First-principles data

- moganite (SiO₂) (space group C2/c), (001) surface plane, thickness t = 3.4 Å: HSE06@PBE conduction band minimum below the vacuum level 2.99 eV; vs measured: SiO2 (amorphous): electron affinity 0.9 eV (298 K)
- wurtzite AlP (space group P63mc), (11-20) surface, 9.6 Å film: AM05 conduction band minimum below the vacuum level 3.84 eV
- Ga₆Te₃Se₂S, two-dimensional crystal: PBE+D3 (remark: doubtful) conduction band minimum below the vacuum level 3.91 eV
- In2AlAsSb2 (space group P3m1), (11-20) surface, 6.6 Å film: GGA-PBEsol conduction band minimum below the vacuum level 4.62 eV